| crystal | space group | method | result |
|---|---|---|---|
| Cr2SeS2 | Immm | r²SCAN + spin-orbit coupling | orbital moments (spins along b, Cr) -0.006 μB; orbital moments (spins along a, Cr) -0.013 μB |
| Y3Ni8Pt | R3m | r2SCAN | field gradient Vzz (Pt) -0.67 ×10²¹ V/m²; field gradient's asymmetry (Pt) 0.00 |
| Sc2CrCo3 | P63/mmc | r2SCAN | Curie Weiss temperature 629 K |
| BaEu2CoO5 | Immm | r²SCAN+U | absorption of a small sphere in water (400 to 700 nm) 2.9 μm²/μm³; absorption of a small sphere in water (700 to 1350 nm) 5.7 μm²/μm³ |